Formula; Symmetry; Case; Theory; Remark; Conduction band minimum below the vacuum level [eV]
SmMg2H7; P41212; (001) surface, ending in H over half a plane of H, Mg and SmH3, from the bulk band edges; r2SCAN; 4f levels left out; 3.20
(2 0 -1) Bi₂O₆W surface; C2/m, #12; terminated by O over O and Bi, from the bulk band edges; HSE06; -; 4.27
wurtzite MgSe; P63mc; (21-30) surface, ending in MgSe over MgSe, from the bulk band edges; r2SCAN+rVV10; -; 3.26
(1 1 1) B₂BaGa₂O₇ surface; Cmcm, #63; terminated by half a plane of O over GaB, O, O, half a plane of O and BO, from the bulk band edges; HSE06; -; 2.57
β-La2WO6; P212121; (100) surface, ending in half a plane of La4O2 over 4 O, from the bulk band edges; r2SCAN; -; 2.02
(1 1 2) CuF₄Sr surface; I4/mcm, #140; terminated by F over 2 F, F and Sr₂Cu₂, from the bulk band edges; HSE06; -; 3.28
(0 1 0) alpha-PbO2-type GeO₂ surface; Pbcn, #60; terminated by 2 O over Ge, from the bulk band edges; HSE06; -; 5.11
berthierite (FeSb2S4); Pnma; (001) surface, ending in S over S and Fe, from the bulk band edges; r2SCAN; -; 4.82
SrV4O10; P-1; (010) surface, ending in VO2 over O, from the bulk band edges; r2SCAN+U; -; 4.60
(3 1 -1) Cu₂Se₅Sr₂Zr surface; C2/m, #12; terminated by Cu over SrSe, from the bulk band edges; r2SCAN; -; 3.88
(1 1 0) FeS₄Sc₂ surface; Fd-3m, #227; terminated by half a plane of ScS₂ over FeScS₂, from the bulk band edges; r2SCAN; -; 4.88
Bi3AsTe3; P21/m; (001) surface, ending in Te over BiTe, from the bulk band edges; HSE06; -; 4.53